DFT results

the KScO2 (11-20) surface (P63/mmc, No. 194) (slab thickness = 6.4 Å) was studied in PBEsol, where its surface formation energy equals 0.93 J/m². CuHg2GaS4 (I-4) was studied in SevenNet-0 (machine-learned potential), where its formation enthalpy equals -0.36 eV/atom. Within r²SCAN, InGa5BAs7 (R3m, No. 160) is found to have a formation enthalpy of -0.28 eV/atom. Ta3Pd2 (I4/mmm, No. 139) was studied in r2SCAN-L, where its density of states within about 0.4 eV of the Fermi energy equals 0.732 states/eV per atom.